DFT results

At the PBEsol level, Mo2Co in Fm-3m (at 1.5 GPa) shows a density of electronic states g(E) within roughly 0.2 eV on either side of the Fermi level of 1.259 states/eV per atom.
According to PW91+U, ordered W<sub>0.75</sub>Mo<sub>0.25</sub>O<sub>3</sub> in P4, No. 75 ((001)-plane biaxial strain: -3%) has an orientationally averaged effective hole mass (harmonic average) of 1.302 m₀.
At the PBE level, ordered Ta<sub>0.5</sub>Nb<sub>0.5</sub>Bi in Imm2, No. 44 shows a volume of 23.2 A^3/atom.
According to PBEsol, HfNbO4 in Pmn21 has a volume of 19.8 A^3/atom.
At the PBEsol level, ordered Hf<sub>0.5</sub>Ti<sub>0.5</sub>N in P4/mmm, No. 123 (+1.6% uniaxial deformation along [110], cell otherwise fixed) (remark: without LO-TO splitting) shows a highest phonon wavenumber at q = 0 (without LO–TO splitting) of 578 cm⁻¹.
At the PBE level, RuBiO<sub>3</sub> in R3c, No. 161 shows a lowest ω<sub>opt</sub>(Γ) (< 0 if imaginary) of 73.66 cm⁻¹.
According to rVV10, PbCoH<sub>3</sub> in Cmcm, No. 63 (at 3 gigapascals) has a density of electronic states g(E) within roughly 0.2 eV on either side of the Fermi level of 0.420 states/eV per atom.
At the r2SCAN level, Ga<sub>2</sub>InScO<sub>6</sub> in P-3m1, No. 164 shows an electron effective mass of 0.32 m₀.
According to HSE06@PBE, CaCdMg<sub>2</sub>S<sub>4</sub> in Cm, No. 8 has a theoretical min. direct gap of 3.526 eV.
At the PBE+D3(BJ) level, ordered AlTe<sub>0.5</sub>Se<sub>0.5</sub> in R3m, No. 160 shows an orientationally averaged effective hole mass (harmonic average) of 0.327 m₀, a shear modulus (VRH average) of 17.06 GPa, a modulus of elasticity (Hill average) of 42.61 GPa, a single-crystal elastic constant C11 of 80.85 GPa and a single-crystal elastic constant C12 of 20.98 GPa.
At the GFN1-xTB (tight binding) level, Mo3WSe8 in Pmm2 shows an orientationally averaged effective hole mass (harmonic average) of 0.970 m₀.
According to MACE-MPA-0 (machine-learned potential), VW<sub>4</sub>N<sub>5</sub> in I4/m, No. 87 has a volume of 10.1 A^3/atom.
At the PW91 level, MnTe in Fm-3m (spins alternating (001) planes) (remark: doubtful: it includes the strain energy of another functional's geometry) shows a ΔE vs. FM start of -21.94 meV per Mn atom.
According to PBEsol, hcp hafnium (at 3 gigapascals) has a density of electronic states g(E) within roughly 0.2 eV on either side of the Fermi level of 0.784 states/eV per atom, a mean magnitude of the group velocity on the Fermi surface of 3.524 10⁵ m/s, an isotropically averaged Drude plasma energy of 4.326 eV, a ħω_p,ab of 4.224 eV, a c-axis Drude plasma frequency of 4.521 eV and a product of resistivity and electron mean free path, averaged over directions of 13.38 10⁻¹⁶ Ω m².
At the PBEsol level, ordered Sc<sub>0.8</sub>In<sub>0.2</sub>N in R-3m, No. 166 ((0001)-plane biaxial strain: +1.5%) shows a volume of 11.7 A^3/atom.
At the BLYP level, AgLi<sub>3</sub> in Fm-3m, No. 225 ((001)-plane biaxial strain: +0.8%) shows a lowest ω<sub>opt</sub>(Γ) (< 0 if imaginary) of 141.2 cm⁻¹.
At the PBEsol level, ordered Ge<sub>0.25</sub>Si<sub>0.75</sub>O<sub>2</sub> in P321, No. 150 (P321-ordered, unlike-pair fraction 12%) shows a theoretical bandgap of 3.87 eV.
At the PBE level, Lu9W4Mn in P63/mmc shows a maximum spin magnetic moment on a single atom of 2.620 μB.
At the PBE+U level, Mn<sub>3</sub>La<sub>4</sub>O<sub>12</sub> in R-3, No. 148 shows a ΔE<sub>f</sub> of -2.96 eV per atom.
At the MS2 level, Ge<sub>2</sub>COS in Cc, No. 9 shows a theoretical min. direct gap of 1.954 eV.
According to PBEsol, ordered Cs<sub>0.5</sub>Rb<sub>0.5</sub>Au in Fm-3m, No. 225 has a ΔE<sub>f</sub> of -0.06 eV per atom.
According to PET-OMAD-S (machine-learned potential), ordered Mg<sub>0.5</sub>Cd<sub>0.5</sub>F<sub>2</sub> in Cmmm, No. 65 ((010)-plane biaxial strain: +1.5%) has a lowest ω<sub>opt</sub>(Γ) (< 0 if imaginary) of 51.42 cm⁻¹.
According to PBEsol, TiMoCN in P3m1 (-2.4% biaxial strain in the (10-10) plane) has a theoretical bandgap of 0.00 eV.
At the vdW-DF level, CoSBr in Pmmn, No. 59 shows a volume of 21.7 A^3/atom.